First-principles data

Task: estimate the r²SCAN result for CoNi2Ge2 (P21/m, monoclinic).
Answer: density 8.51 g/cm³, energy above competing phases 18 meV/atom, cohesive energy 4.55 eV/atom and states at Fermi level 0.52 per eV per atom

Q: What does r²SCAN give for Al4GeC2 (P-3m1, trigonal)?
A: The density is 3.54 g/cm³, the energy above competing phases is 94 meV/atom, the cohesive energy is 4.83 eV/atom and the states at Fermi level is 0.14 per eV per atom.

Task: estimate the r²SCAN result for HfW4C5 (P63/mmc).
Answer: density 15.04 g/cm³, energy above competing phases 74 meV/atom, cohesive energy 7.92 eV/atom and states at Fermi level 0.11 per eV per atom

Task: estimate the r²SCAN result for Ti12MnAl3 (P-6m2, hexagonal).
Answer: density 4.45 g/cm³, energy above competing phases 29 meV/atom, cohesive energy 4.60 eV/atom and states at Fermi level 0.62 per eV per atom

Q: What does r²SCAN give for V7Mn8Ge (Pm-3m)?
A: The density is 6.72 g/cm³, the energy above competing phases is 3 meV/atom, the cohesive energy is 4.14 eV/atom and the states at Fermi level is 0.46 per eV per atom.

Task: estimate the r²SCAN result for Mn2RuP3 (Pnma, orthorhombic).
Answer: density 6.49 g/cm³, energy above competing phases 26 meV/atom, cohesive energy 4.41 eV/atom and states at Fermi level 0.25 per eV per atom

Task: estimate the r²SCAN result for LaTa4N4 (I4/m, tetragonal).
Answer: density 12.98 g/cm³, cohesive energy 7.38 eV/atom and states at Fermi level 0.391 per eV per atom

Task: estimate the r²SCAN result for SrTeF6 (P21/c, monoclinic).
Answer: density 4.77 g/cm³, energy above competing phases 1 meV/atom and cohesive energy 4.17 eV/atom

Q: What does r2SCAN+rVV10 give for Mg3SbP (Pnma, orthorhombic)?
A: The density is 3.24 g/cm³, the energy above competing phases is 43 meV/atom and the cohesive energy is 2.97 eV/atom.

Task: estimate the r2SCAN+rVV10 result for La2Ag8Sn2O11 (P1, triclinic).
Answer: density 7.38 g/cm³ and cohesive energy 4.52 eV/atom

Task: estimate the r2SCAN+U result for TiTaO4 (Pmma).
Answer: density 6.43 g/cm³ and states at Fermi level 0.261 per eV per atom

Q: What does r²SCAN give for Sr3SnOS4 (R3c)?
A: The density is 3.99 g/cm³, the energy above competing phases is 18 meV/atom and the cohesive energy is 4.62 eV/atom.

Task: estimate the r²SCAN result for LiGaAl3As3Se2 (Imm2, orthorhombic).
Answer: density 3.91 g/cm³, energy above competing phases 13 meV/atom and cohesive energy 3.72 eV/atom

Q: What does r2SCAN+rVV10 give for LaBi2ScO6 (I4mm, tetragonal)?
A: The density is 7.51 g/cm³, the energy above competing phases is 90 meV/atom and the cohesive energy is 5.60 eV/atom.

Q: What does r2SCAN+U+rVV10 give for PbTiO2 (I-4m2)?
A: The density is 6.46 g/cm³, the energy above competing phases is 378 meV/atom and the states at Fermi level is 0.35 per eV per atom.

Q: What does r²SCAN give for Ba6In4NHOF24 (P1, triclinic)?
A: The density is 5.45 g/cm³, the energy above competing phases is 107 meV/atom and the cohesive energy is 4.68 eV/atom.

Q: What does r²SCAN give for ordered FeGa1.5Al2.5 (Cm, monoclinic)?
A: The density is 5.07 g/cm³, the energy above competing phases is 53 meV/atom, the cohesive energy is 3.69 eV/atom and the states at Fermi level is 0.29 per eV per atom.

Q: What does r²SCAN give for Fe3Ga5O12 (Pm, monoclinic)?
A: The density is 5.46 g/cm³, the energy above competing phases is 33 meV/atom and the cohesive energy is 5.02 eV/atom.

Task: estimate the r²SCAN result for Tl3LuCd4Zn6Mn2Sc2S18 (P2/m, monoclinic).
Answer: density 4.93 g/cm³, energy above competing phases 26 meV/atom, cohesive energy 3.69 eV/atom and states at Fermi level 0.00 per eV per atom

Q: What does r²SCAN give for ZrMn3Si8B48 (Pm, monoclinic)?
A: The density is 2.95 g/cm³, the energy above competing phases is 54 meV/atom, the cohesive energy is 5.91 eV/atom and the states at Fermi level is 0.10 per eV per atom.

Q: What does r2SCAN+rVV10 give for Cd2Ga3P3Se2 (Cmc21, orthorhombic) (without spin polarization)?
A: The density is 4.92 g/cm³ and the cohesive energy is 3.33 eV/atom.

Task: estimate the r2SCAN+rVV10 result for ScAg3Sb2 (P4mm, tetragonal).
Answer: density 7.98 g/cm³, energy above competing phases 91 meV/atom, cohesive energy 3.50 eV/atom and states at Fermi level 0.36 per eV per atom

Task: estimate the r²SCAN result for Y2ZnGeO6 (Ibca).
Answer: density 5.57 g/cm³, energy above competing phases 50 meV/atom and cohesive energy 5.88 eV/atom

Task: estimate the r²SCAN result for Fe3O2F4 (P42/mnm).
Answer: density 4.59 g/cm³, cohesive energy 4.77 eV/atom and states at Fermi level 0.828 per eV per atom